Simulation summary

Within HSE06 on r2SCAN geometries, an extra Co atom in amorphous ZrSiO4 (charge -1, Fermi level at mid-gap, mean over cells' lowest sites) (remark: not checked against measurements; a learned potential made the glass; this method may prefer other sites) is found to have an insertion energy relative to an isolated Co atom of 0.77 eV.